{"compound": "clean (110) surface of InAs", "system": "surface As atom (bonded to 3 In, and to W of the adsorbate; 0.4 Å below the adsorbate-free surface's top heavy atom) beside the adsorbed product of the step WF6 → WF5* + F*, adsorption density 0.64 nm⁻²", "method": "r2SCAN+rVV10", "remark": "the product may have lower forms", "shortest As–In bond length [Å]": 2.69, "largest bonded As–In distance [Å]": 2.82, "As–W(ads) bond length [Å]": 2.49}